Bi4SSe3Te2 (R3m); r2SCAN+D3(BJ); heat of formation: -0.37 eV atom⁻¹
AgIn4AlSe8 (P-42m); MS2; conduction-band effective mass: 0.15 m_e
NaGaW2O8 (P-3m1); PET-OMAD-S (machine-learned potential); lowest optical-branch frequency at the BZ center (negative for an imaginary mode): 40.63 cm^-1
Nb2Ti2BiSb (I4mm); PET-MAD-S 1.6 (machine-learned potential); atomic volume: 20.7 Å³ per atom
Mn3Hg3S4Te2 (P3m1), same cell size and shape as Zn3Hg3S4Te2; r2SCAN; avg. NN distance r_NN: 2.510 Å; average nearest-neighbor distance at the 4-coordinate Mn site: 2.493 Å
TiTaGe2Si2 (F222); optB88-vdW; electronic density of states near the Fermi level (within about 0.2 eV): 0.344 states/eV per atom
Hf2IrRhFe2Ga2 (P-4m2); r2SCAN; heat of formation: -0.57 eV atom⁻¹
ordered In0.5Al0.5S (C2/c); vdW-DF-C09; atomic volume: 22.6 Å³ per atom
C3S2 (Cmce), +3% shear strain between [100] and [010]; HSE06+D3; calculated lowest direct bandgap: 2.914 eV; strain energy: 0.119 meV per atom; shear stress component: 0.050 GPa
Sr3Cu2Zn2As4 (P-3m1), (0001) in-plane biaxial strain of +2.4%, no out-of-plane cell relaxation; PBEsol; electronic density of states near the Fermi level (within about 0.4 eV): 0.062 states/eV per atom; strain energy: 12.62 meV per atom; average in-plane normal stress (+ tensile, − compressive): 3.751 GPa
Rb2SBr4 (I4/mmm); PBEsol; conduction-band effective mass: 0.64 m_e
CdI2-type SiS2 (P-3m1); rVV10; elastic stiffness constant C33: 37.94 GPa; elastic stiffness constant C44: 9.61 GPa; ν_H: 0.234
Ba2Fe2OSe2F2 (I4/mmm); CHGNet 0.3.0 (machine-learned potential); arithmetic mean of the Voigt and Reuss shear moduli: 17.11 GPa; VRH Young's modulus: 46.13 GPa; elastic stiffness constant C11: 79.87 GPa; elastic stiffness constant C12: 50.71 GPa; elastic stiffness constant C13: 38.28 GPa; elastic stiffness constant C33: 56.07 GPa
LuNdO2 (R-3m); rMS-RPBEl (remark: doubtful: it includes the strain energy of another functional's geometry); heat of formation: -2.69 eV atom⁻¹
Ti5Ru3 (Im-3m); HSE06; heat of formation: -0.72 eV atom⁻¹
Ti5Ir4Al (P4/mmm); HSE06; calculated energy band gap: 0.00 eV
Ba2AuN (Cmcm), (001) plane strained biaxially by +2%; vdW-DF3-opt2; atomic volume: 27.6 Å³ per atom
C5H12Cl2N2Pd (P212121); r2SCAN+rVV10 (remark: doubtful); directional harmonic mean hole mass ⟨1/m_h*⟩⁻¹: 4.758 m_e
LiSr2AgP2 (Pmma); MS2 (remark: doubtful: it includes the strain energy of another functional's geometry); ΔE relative to the P-6m2 configuration: -1.181 meV per atom
Sc5RhZn4 (P4/mmm); PBEsol+DMFT; max. long-lived d moment (PM state): 0.068 Bohr magnetons; largest equal-time local magnetic moment of any d shell: 1.188 Bohr magnetons; quasiparticle mass renormalisation: 1.009
ordered Mg0.8Hg0.2Se (R-3m); r2SCAN; threshold energy for strong absorption (10 per micrometer): 2.446 eV; reflectance R at λ = 589 nm: 28.13 %; n at 589 nm: 3.250; absorption index k at 589 nm: 0.162; n at 193 nm: 1.970; absorption index k at 193 nm: 1.798
ordered IrNiCuAl0.5Ga2.5 (I4mm); PET-OMAD-S (machine-learned potential); atomic volume: 12.9 Å³ per atom
Ag8Cd (I4/mmm); PBEsol; electronic density of states near the Fermi level (within about 0.2 eV): 0.286 states/eV per atom
9R-ZnS; PET-MAD-S 1.6+D3(BJ) (machine-learned potential); incompressibility: 78 GPa [experiment: ZnS (sphalerite, F-43m): bulk modulus 75.2 GPa]